DFT results

[MACE-MPA-0 (machine-learned potential)] yttrium aluminum indium oxide Y6Al5InO18 (Cm): highest phonon frequency at q = 0 for the cell used in the calculation = 783.0 1/cm, YInO3–YAlO3 mixing energy (P63cm endmembers as reference) = -0.603 meV atom⁻¹
[SevenNet-0 (machine-learned potential)] Hf2NS (P6_3/mmc): compression modulus = 162 GPa